Simulation summary

* clean GaAs (111)A substrate with the (2×2) surface structure, reaction Ga(CH3)3(g) → Ga(CH3)2* + CH3* (dissociative adsorption; Ga(CH3)2 goes to the As atom and CH3 to the Ga atom) at two bonded surface atoms (bare Ga and bare As), 1.66 nm² cell: rev-vdW-DF2//r2SCAN+rVV10 (remark: r2SCAN+rVV10 missed its lab check on barriers) Ea (relative to the adsorbed state) 0.18 eV, ΔE‡ measured from the infinitely separated reactants -0.35 eV, reverse reaction barrier 0.54 eV, overall energy barrier (largest rise from any state to a later one) 0.18 eV